r2SCAN meta-GGA run on Al on Si's site near the interface of SiO2 on the polar faces of Al0.25Ga0.75N, 2.4 Å into the amorphous SiO2 from interface 1, the metal face, (0001), of Al0.25Ga0.75N against SiO2, at a site bonded to 4 O (remark: one site in one model; one charge is only metastable; the same calculation in HSE06 missed its lab check) finished: thermodynamic charge transition level ε(0/-1) referenced to the Al0.25Ga0.75N valence band maximum = -0.35 eV